r²SCAN predicts that trigonal Al4In2As3P3 (P3m1) (biaxially strained by +1.5% in the (0001) plane) has a calculated band gap of 1.26 eV.

MACE-MPA-0 (machine-learned potential) predicts that orthorhombic Ti5C4N (Immm) (biaxially strained by +1.5% in the (010) plane) has a cell volume per atom of 10.3 A^3/atom.

r2SCAN+rVV10 gives monoclinic Al2Te2S3 (C2/m) (in the Ga2Te2S3 lattice) (remark: doubtful) a conduction-band effective mass of 0.56 mₑ.

HSE06 gives orthorhombic MoKCsOF5 (Imm2) (biaxially strained by -1% in the (010) plane) a calculated band gap of 3.39 eV.